Calculated properties

AlB2-type HfB2, Cr dopant on a Hf site (Cr_Hf), doped with 12.5% chromium | rVV10 | density of states within about 0.4 eV of the Fermi level: 0.217 states/eV per atom
Zr5Te4 (space group I4/m, tetragonal), Cd dopant on a Zr site (Cd_Zr) (12-fold site), site fraction 1/15 | DFT (PBEsol) | density of states within about 0.4 eV of the Fermi level: 0.562 states/eV per atom
ordered Sr0.75Ca0.25Al2 (space group P3m1, trigonal), Na dopant on a Sr site (Na_Sr) (next to 12 Al and 4 Sr), site fraction 1/9 | DFT (PBEsol) | density of states within about 0.4 eV of the Fermi level: 0.482 states/eV per atom
HfPtNiZn (space group F-43m, cubic), Ti dopant on a Hf site (Ti_Hf), doped with 12.5% titanium | DFT (PBEsol) | density of states within about 0.4 eV of the Fermi level: 0.616 states/eV per atom
ordered YTe0.5Se0.5 (space group R3m, rhombohedral), P dopant on a Se site (P_Se), site fraction 1/7 | DFT (r2SCAN) | density of states within about 0.4 eV of the Fermi level: 0.277 states/eV per atom
InAlPSb (space group P3m1), neutral Al-on-Sb antisite, 36-atom cell | MS-B86bl | density of states within about 0.4 eV of the Fermi level: 0.120 states/eV per atom
ScGe3 (space group Cmcm, orthorhombic), neutral B in an interstitial position (B_i), periodic cell with 32 atoms | DFT (PBEsol) | density of states within about 0.4 eV of the Fermi level: 0.291 states/eV per atom
CoPdAu2In (space group P3m1, trigonal), neutral Co-on-Au antisite (Co_Au) (8-fold site), periodic cell with 30 atoms | r²SCAN+rVV10 | density of states within about 0.4 eV of the Fermi level: 0.477 states/eV per atom | spin polarisation near the Fermi level: -2.76 % | net spin moment of the cell: 2.101 μB | largest spin moment on one atom: 2.142 μB
VW2B2 (space group P4/mbm, tetragonal), Sn dopant on a vanadium site (Sn_V), site fraction 1/6 | hybrid DFT (HSE06) | density of states within about 0.4 eV of the Fermi level: 0.315 states/eV per atom
Ni3Fe (space group Cm, monoclinic), neutral C in an interstitial position (C_i), periodic cell with 32 atoms | DFT (PBEsol) | density of states within about 0.4 eV of the Fermi level: 1.060 states/eV per atom | spin polarisation near the Fermi level: -54.81 % | net spin moment of the cell: 33.69 μB | largest spin moment on one atom: 2.659 μB
ferrite (Fe), substitutional Be dopant (Be_Fe), site fraction 1/32 | DFT (r2SCAN) | density of states within about 0.4 eV of the Fermi level: 0.749 states/eV per atom | spin polarisation near the Fermi level: -59.91 % | net spin moment of the cell: 80.71 μB | largest spin moment on one atom: 2.743 μB
TiGa6 (space group P63/mmc, hexagonal) | DFT (r2SCAN) | density of states within about 0.4 eV of the Fermi level: 0.371 states/eV per atom